{"compound": "coldwellite (Pd3Ag2S)", "system": "S 2p core electrons, reference: 2H-TaS2, in space group 194", "method": "r2SCAN", "core-level binding energy referenced to the Fermi level [eV]": 163.18, "core-level ΔE_b [eV]": 2.37, "initial-state CLS [eV]": 2.67, "BE shift due to core-hole screening [eV]": -0.31}
{"compound": "monoclinic Ge3As2P", "space_group": "C2/m", "method": "r²SCAN+rVV10", "remark": "without LO-TO splitting", "highest optical phonon frequency at Γ [cm^-1]": 370}
{"compound": "orthorhombic nickel palladium telluride NiPd2Te2", "space_group": "Ibam", "method": "r2SCAN", "avg. on-site spring constant k of Ni [N/m]": 116, "avg. on-site spring constant k of Pd [N/m]": 68, "avg. on-site spring constant k of Te [N/m]": 131}
{"compound": "Zr2RuPdSb2", "space_group": "I-42d", "system": "at 600 K", "method": "r2SCAN", "median free path of the heat carriers [nm]": 25, "median v_g (heat carriers) [km/s]": 2.6, "median phonon lifetime (heat-carrying modes) [ps]": 8.7}
{"compound": "InPS4", "space_group": "I-4", "method": "r2SCAN", "optical dielectric constant": 5.11, "lattice contribution to the static dielectric constant": 3.37, "refraction index": 2.26, "optical anisotropy Δn": 0.057, "reflectivity below the band gap": 0.150, "electronic polarizability volume [Å³ per formula unit]": 20.7, "experimental value": "refractive index = 2.5125 (at 508.6 nm, along c)"}
{"compound": "tetragonal cobalt iron fluoride Co2FeF6", "space_group": "P42/mnm", "method": "r²SCAN+U", "average phonon frequency of the Co atoms [cm^-1]": 220, "average phonon frequency of the Fe atoms [cm^-1]": 219, "average phonon frequency of the F atoms [cm^-1]": 289}
{"compound": "La3AlVSe7", "space_group": "P63", "system": "at 600 K", "method": "r²SCAN+rVV10", "intragrain lattice thermal conductivity along a for a grain size of 100 nm [W/(m·K)]": 0.60, "lattice contribution to the thermal conductivity along b within one grain of size 100 nm [W/(m·K)]": 0.60, "single-grain lattice thermal conductivity κ_l (c axis, 100 nm grain) [W/(m·K)]": 0.89}
{"compound": "cubic intermetallic Ni3Ga7", "space_group": "Im-3m", "method": "r2SCAN", "energy below which phonons contribute half of the electrical resistivity at 77 K [meV]": 11}
{"compound": "CrVF6", "space_group": "R-3", "system": "at 300 K", "method": "r²SCAN+U", "cubic force at classical thermal amplitudes (% of harmonic)": 18, "four-phonon scattering as a percentage of all scattering of heat-carrying phonons": 7, "percent of lattice heat conduction due to interband phonon tunneling": 4}
{"compound": "hexagonal gallium monotelluride", "space_group": "P63/mmc", "method": "r²SCAN+rVV10", "avg. on-site spring constant k of Ga [N/m]": 133, "avg. on-site spring constant k of Te [N/m]": 111}
{"compound": "YbPO4", "space_group": "I41/a", "system": "at 600 K", "method": "r2SCAN", "median free path of the heat carriers [nm]": 16, "median v_g (heat carriers) [km/s]": 3.0, "median phonon lifetime (heat-carrying modes) [ps]": 4.9}
{"compound": "tetragonal AlCrSbO6", "space_group": "P42nm", "system": "T/K = 300", "method": "r²SCAN+U", "intragrain lattice thermal conductivity along a for a grain size of 100 nm [W/(m·K)]": 11, "lattice contribution to the thermal conductivity along b within one grain of size 100 nm [W/(m·K)]": 11, "single-grain lattice thermal conductivity κ_l (c axis, 100 nm grain) [W/(m·K)]": 9.8}
{"compound": "MgMnO3", "space_group": "Pnma", "method": "r²SCAN+U", "remark": "without LO-TO splitting", "highest optical phonon frequency at Γ [cm^-1]": 752}
{"compound": "luberoite (Pt5Se4)", "method": "r2SCAN", "vib. free energy (50 K) [meV per atom]": 29, "vib. free energy (100 K) [meV per atom]": 25, "vib. free energy (200 K) [meV per atom]": 5, "vib. free energy (298 K) [meV per atom]": -26, "vib. free energy (600 K) [meV per atom]": -163, "vib. free energy (1000 K) [meV per atom]": -406}
{"compound": "Sr2LaSbO6", "space_group": "Pn-3", "method": "r2SCAN", "Sb–O nearest-neighbor distance [Å]": 1.99, "La–O nearest-neighbor distance [Å]": 2.36, "Sr–O nearest-neighbor distance [Å]": 2.54}
{"compound": "orthorhombic ordered Hg0.5Zn0.5Se", "space_group": "Pmn21", "method": "r²SCAN+rVV10 and r²SCAN", "highest longitudinal piezoelectric constant e [C/m2]": 0.32, "largest longitudinal piezoelectric charge coefficient [pC/N]": 5.7, "maximum shear piezoelectric charge constant [pC/N]": 10.6, "magnitude of d_h [pC/N]": 0.2, "largest longitudinal piezoelectric voltage constant [mV m/N]": 41.9, "maximum thickness-mode electromechanical coupling coefficient k_t² [%]": 0.8}